{"formula": "interstitial O near the interface of Al2O3 on cation-terminated In0.5Ga0.5As(001)", "case": "0.7 Å into the In0.5Ga0.5As from interface 2, the lower cation-terminated (001) face of In0.5Ga0.5As against Al2O3, bonded to 1 As + 1 In at charge +2, bonded to 1 Al + 1 Ga + 1 In at charge -2", "xc": "HSE06", "remark": "one site in one model; includes a wider rearrangement of the stack; the defect moves or rebonds away from this site; not converged with the cell's size; a charge may be bound only by the small cell; its depth differs with its charge; this method missed its lab check", "effective correlation energy U (charge -1) [eV]": -0.88}
{"formula": "H interstitial near the nitrided SiO2/4H-SiC interface on the polar faces", "case": "in amorphous SiO2, 0.3 Å from interface 2 (nitrided SiO2 on C-face 4H-SiC(000-1)), bonded to 1 N for q = +1 and 1 C for q = -1", "xc": "TASK", "remark": "one site in one model; includes a wider rearrangement of the stack; its rebonding leaves an atom further out short of a bond; the same calculation in HSE06 missed its lab check", "effective correlation energy U (charge 0) [eV]": 0.42}